Computed values

[LDA] orthorhombic Mg3 N2 Sb2 Sr3 in Fmmm, no. 69: formation energy per atom = -0.91 eV per atom
[PBEsol] tetragonal Pd2 Si4 Ti1 V1 in P4/mmm, no. 123: volume per atom = 13.4 Å3/atom
[vdW-DF3-opt2] BCl3 in P63/m, at 1 GPa (remark: without LO-TO splitting): highest optical phonon frequency at Γ = 903 cm^-1
[PET-MAD-S 1.6 (machine-learned potential)] trigonal Al1 As2 In5 P4 in P3m1, no. 156: volume per atom = 25.7 Å3/atom
[r2SCAN] orthorhombic Al3 As5 B2 in Imm2, no. 44, cell parameters taken from Ga3B2As5: average distance from each atom to its closest neighbor = 2.206 Å, mean bond length between the Al site and its 4 nearest neighbours = 2.422 Å
[r2SCAN] Hg3Zn2Te5 in I-4m2: volume per atom = 32.6 Å3/atom
[PBEsol] orthorhombic Rh5 Ta3 in Amm2, no. 38: softest optical mode frequency at q = 0 (negative if unstable) = 69.63 cm^-1, electron-phonon interaction constant lambda = 0.781, electronic mean free path ℓ at 300 K = 3.129 nm
[LDA] BP in P-6m2: softest optical mode frequency at q = 0 (negative if unstable) = 40.93 cm^-1
[OFR2] Y2Ni3P4 in P-4m2: calculated band gap = 0.00 eV
[PBEsol] orthorhombic C1 Hf2 N3 Ti2 in Pmmm, no. 47 (remark: without LO-TO splitting): highest optical phonon frequency at Γ = 707 cm^-1
[MACE-MPA-0 (machine-learned potential)] BaSrIn2O6 in Fm-3m: volume per atom = 15.4 Å3/atom
[PBEsol] tetragonal As4 Cd2 Si1 Sn1 in I-42m, no. 121, +2.4% [100] uniaxial strain: calculated band gap = 0.00 eV
[WC] cubic F6 Ge1 Sr1 in Fm-3m, no. 225: calculated band gap = 6.46 eV
[PBEsol] orthorhombic Mg2 S1 Te3 Zn2 in Pmm2, no. 25, +1% [100] uniaxial strain: E_strained − E_unstrained = 0.441 meV atom⁻¹, axial stress under uniaxial loading (tensile positive) = 0.505 GPa
[r2SCAN] orthorhombic Cu1 S3 Sn1 Y1 in Ama2, no. 40: calculated direct gap Eg,dir = 1.837 eV
[MACE-MPA-0 (machine-learned potential)] W2P3 in P-6m2: softest optical mode frequency at q = 0 (negative if unstable) = 85.08 cm^-1
[AK13] monoclinic Hf2 S3 Se1 in C2/m, no. 12: reciprocal of the direction-averaged inverse hole effective mass = 0.463 m_0
[MACE-MPA-0 (machine-learned potential)] orthorhombic Hf3 O2 Ti1 Zr2 in Imm2, no. 44: volume per atom = 16.8 Å3/atom
[MACE-MPA-0 (machine-learned potential)] Si11C in P3m1 (remark: without LO-TO splitting): highest optical phonon frequency at Γ = 637 cm^-1
[HSE06] full-Heusler HfCo2Ga (remark: doubtful): volume per atom = 14.7 Å3/atom
[rVV10] rhombohedral B1 Ga3 P4 in R3m, no. 160, +2% [0001] uniaxial strain: calculated band gap = 0.67 eV
[PBEsol] trigonal Cu9 Li1 Pd2 in P-3m1, no. 164: volume per atom = 12.0 Å3/atom
[r2SCAN] CsRb2Na3P2 in R-3m: formation energy per atom = -0.35 eV per atom
[r2SCAN] rhombohedral Pb3 S1 Sn1 Te3 in R3m, no. 160, +1% [0001] uniaxial strain (remark: without LO-TO splitting): highest optical phonon frequency at Γ = 184 cm^-1
[PET-OMAD-S (machine-learned potential)] orthorhombic Hg1 Pb1 S1 in Pmn21, no. 31 (remark: without LO-TO splitting): highest optical phonon frequency at Γ = 206 cm^-1
[r2SCAN] monoclinic WP2, ε_biax = -1.5% in the (100) plane: average DOS within approximately ±0.2 eV of the Fermi level = 0.266 states/eV per atom, E_strained − E_unstrained = 8.732 meV atom⁻¹, mean in-plane normal stress in the tension-positive convention = -6.450 GPa
[r²SCAN+D3(BJ)] monoclinic Bi1 Br2 P1 Te2 in Pm, no. 6: lattice constant a = 6.581 Å, lattice parameter b = 4.025 Å, unit-cell parameter c = 7.207 Å, crystal density = 5.701 g/cm³, average distance from each atom to its closest neighbor = 2.722 Å, mean interatomic distance between bromine and its 3 nearest neighbouring atoms = 3.072 Å
[r2SCAN] monoclinic Mg4 S1 Se1 Te3 Zn1 in Cm, no. 8: lattice constant a = 14.47 Å, lattice parameter b = 4.323 Å, unit-cell parameter c = 10.65 Å, crystal density = 3.786 g/cm³, average distance from each atom to its closest neighbor = 2.571 Å, conventional unit cell angle β = 120.2 °
[PBEsol] orthorhombic Al3 As1 P2 in C222, no. 21: static relative permittivity = 10.9
[PBEsol] orthorhombic Cd1 Hg4 Se3 Te2 in Imm2, no. 44: B0 = 47 GPa
[r²SCAN+D3(BJ)] monoclinic Bi1 S1 Sb3 Se1 Te4 in Cm, no. 8: electron band mass = 0.16 m_0
[HSE06] rhombohedral Ag1 Sc1 Se2 in R3m, no. 160: lattice constant a = 3.932 Å, unit-cell parameter c = 21.46 Å, crystal density = 5.388 g/cm³, average distance from each atom to its closest neighbor = 2.639 Å [measured: Ag1 Sc1 Se2 (orthorhombic, AgErSe2 type, P212121): density 5.33 g/cm³ (X-ray density)]